Computed values

formula & symmetry & functional & density [g/cm^3] & crystal binding energy relative to isolated atoms [eV atom⁻¹] & N(E$_{F}$) [per eV per atom] \\
\hline
monoclinic BaSc$_{8}$SnSb$_{2}$Te$_{7}$ & P2/m, no. 10 & r2SCAN & 5.23 & 4.42 & 0.314 \\